DFT results

DD-r2SCAN predicts that a Sn substitutional adjacent to H at an interstitial site in Si (spin state with total moment 0 μB for defect charge +1 and 1 μB for defect charge 0, metastable form of the defect at charge +1) (remark: one charge is never the lowest (negative U); such values missed their lab check) has an emission FWHM at 0 K for electron capture in charge state +1 of 0.10 eV.

DD-r2SCAN gives a Si-on-N antisite defect adjacent to a N vacancy in β-N4Si3 in P63/m, #176 (3-fold Si-coordinated N site (mean distance 1.73 Å) and 3-fold Si-coordinated N site (mean distance 1.74 Å), total magnetic moment 0 μB for q = +2 and 1 μB for q = +1, metastable configuration for q = +1) (remark: such values missed their lab check) an emission FWHM at 0 K for electron capture in charge state +2 of 0.55 eV and a free-to-bound emission linewidth at 0 K (hole capture in charge state +1) of 0.55 eV.

DD-r2SCAN gives an O vacancy in baddeleyite-type HfO2 (O site with Hf coordination number 4 and average bond distance 2.20 Å, supercell moment 1 μB for charge +1, 0 μB for charge 0, metastable atomic arrangement for charge +1) (remark: the host also self-traps holes; such values missed their lab check) a free-to-bound emission linewidth at 0 K (hole capture in charge state 0) of 0.49 eV.

DFT (r2SCAN) gives Ni at an interstitial site in 4H-CSi (spin state with total moment 2 μB for defect charge +2 and 1 μB for defect charge +1, metastable form of the defect at charge +1) (remark: such values missed their lab check) an emission FWHM at 0 K for electron capture in charge state +2 of 0.30 eV.

DFT (r2SCAN) predicts that interstitial O in α-Al2O3 in R-3c (net spin 1 μB at charge -1 and 0 μB at charge -2) (remark: one charge is never the lowest (negative U); such values missed their lab check) has an emission FWHM at 0 K for electron capture in charge state -1 of 0.86 eV.